| Crystal | Space group | System | Theory | Remark | Result |
|---|---|---|---|---|---|
| bare anatase TiO2(101) | - | ordered monolayer of the carboxylic acid C9H18O2 (R-COOH → RCOO* + H*, R = octyl, H* on a surface anion), 5.17 molecules per nm², 2 per cell | BEEF-vdW on rev-vdW-DF2 geometries | this kind of calculation missed its lab check; such changes were mostly too negative | change in work function on coating (the step in the vacuum level, with no band bending) -1.00 eV |
| Ru(0001) with a quarter monolayer of atomic oxygen adsorbed at hcp hollows in a (2×2) arrangement | - | C atom (in C2H6N; bonded to 3 H and N; C-N 1.47 Å) of the adsorbed product of the step SiMe3(NMe2) → SiMe3* + NMe2*, surface coverage 0.99 nm⁻² | r2SCAN+rVV10 | the product may have lower forms | shortest bond length C-H 1.09 Å; longest bond length C-H 1.10 Å; height above the adsorbate-free surface's top heavy atom 1.6 Å |
| aqueous-phase [Ti(C2H4NO2)(OH)3(H2O)] | - | distorted octahedral, singlet, ligand bound by 1 O on N and 1 carbonyl O, protonated at amide N; ligand, in any protonation state: acetohydroxamate | B3LYP-D4/C-PCM with no outer waters | - | bond length from Ti to the ligand's O on N 1.999 Å; bond length from Ti to the ligand's carbonyl O 2.128 Å; bond length from Ti to hydroxide 1.854 Å; bond length from Ti to water 2.319 Å |
| Si(100)-(2×1), with one OH and one H on each dimer, and every OH on the same side of the row | - | recoil ejection of Si(OH) from the surface, 8.674 eV center-of-mass recoil of Si(OH) along the outward normal, with its Si atom 2.04 Å below the highest atom and 3 Si-Si bonds to the substrate, cell area 1.18 nm², T = 0 K, one trajectory | r2SCAN molecular dynamics | - | magnetic moment within the Si(OH)'s atomic spheres (at 101.46 fs) 0.16 μB; magnetic moment within the Si(OH)'s atomic spheres (at 127.64 fs) 0.20 μB |
| a free-standing (100) film of 6 cation layers cut from polar orthorhombic (Pca21) HfO2 | - | polar axis c, 1×2 cell, bare, doped with 1 Ti for Hf per 51 Å² cell, dopants in the middle layers | PBEsol on r2SCAN+rVV10 geometries | not checked against measurements; the doped film is only metastable | solution energy (taking up rutile TiO2 and giving off monoclinic HfO2) 0.111 eV per Ti; magnitude of the change on doping in the vacuum-level step 0.08 eV |
| hydroxylated monoclinic ZrO2(-111), with 4.5 bridging OH per nm² | - | reaction [C6H6N]* + Ru(tmm)(CO)3 → [C6H6N]Ru(tmm)(CO)2* + CO (Ru(tmm)(CO)3 = tricarbonyl(trimethylenemethane)ruthenium) at a full inhibitor layer of aniline (bound by aniline + OH* → C6H6N* + H2O; 2.3 per nm²), 1.33 nm² cell | rev-vdW-DF2//r2SCAN+rVV10 | not checked against measurements; the separated products may be too high | reaction energy (from the separated reactants to the separated products) 1.02 eV |
| LaAuCd | P-62m, #189 | r2SCAN lattice parameters and atomic positions | r2SCAN + Boltzmann transport with a constant mean free path | not checked against measurements | transverse orbital magnetoresistance Δρ/ρ (averaged over three axes, with field times mean free path at 100 T nm) 1.9 %; transverse orbital magnetoresistance Δρ/ρ (averaged over three axes, with field times mean free path at 1000 T nm) 55 %; longitudinal orbital magnetoresistance Δρ/ρ (averaged over three axes, with field times mean free path at 100 T nm) 0.82 %; longitudinal orbital magnetoresistance Δρ/ρ (averaged over three axes, with field times mean free path at 1000 T nm) 16 % |
| Ir(111)-supported Ag4 cluster | - | most stable horizontal arrangement | r2SCAN+rVV10 | - | shortest Ag-Ag distance within the cluster 2.83 Å; shortest distance to a surface Ir atom 2.73 Å; net Bader charge on the cluster 0.53 e; net Hirshfeld spin moment on the cluster 0.0 μB; adhesion energy against the free cluster frozen in this shape (positive if bound) 7.63 eV |
| the aqueous cleavage of the Zr-O bond of Zr(OH)2F-OZr(OH)3 (a cluster model of ZrO2) by H2O2 (keeping its O-O bond) | - | 3 further explicit waters, etchant at 1 mol/L, a path on which the metal first binds the new group | r2SCAN-D4/SMD//B3LYP-D4 | this method missed its lab check; no saddle was found, so a constrained structure stands in for it; includes the metal's uptake of water; the metal may hold too few waters; forms with a further bridge, which can be much lower, were left out | Gibbs energy of the first transition state relative to the separated reactants (Zr-O forms, 25 °C) -32.3 kJ/mol |
| silanol-terminated SiO2 (α-cristobalite, (101) face) with 4.9 single ≡Si–OH sites per nm² | - | N atom (in C7H13HfN2; bonded to 2 C and Hf; accepting an H bond from O) of the adsorbed product of the step O-Hf(C5H5)(NMe2)2* + NH3 → O-Hf(C5H5)(NH2)(NMe2)* + HNMe2 (earlier: HfCp(NMe2)3 binds at O-H and loses NMe2 as HNMe2), surface coverage 0.61 nm⁻² | r2SCAN+rVV10 | the product may have lower forms | shortest bond length N-C 1.45 Å; longest bond length N-C 1.46 Å; bond length N-Hf 2.03 Å; hydrogen-bond length from H to its acceptor (accepted from O) 2.13 Å; height above the adsorbate-free surface's top heavy atom 1.9 Å |
| amorphous In-Ga-Zn-O (In:Ga:Zn = 2:3:1) | - | In atom (neighbours O at 2.10, 2.13, 2.15, 2.20 and 2.33 Å; nearest metal Ga at 3.14 Å; 2.56 Å from the defect) at an O vacancy (charge +1; the missing O was bonded to 2 In and 1 Ga; nearest metals Ga at 1.6 Å, In at 2.5 Å, In at 2.6 Å, Zn at 2.9 Å and Ga at 2.9 Å) | DFT-r2SCAN | a learned potential made the glass; this form is never the stable one in HSE06 | net s spin on the atom (in its PAW sphere) 0.020 electrons; net p spin on the atom (in its PAW sphere) 0.019 electrons; net d spin on the atom (in its PAW sphere) 0.010 electrons |
| the gas-phase reaction SiH3OCH(CH3)2 → SiHOCH(CH3)2 + H2 | - | - | CCSD(T)//PBE0-D3(BJ) | not checked against measurements | reaction enthalpy at 298 K 176.6 kJ/mol |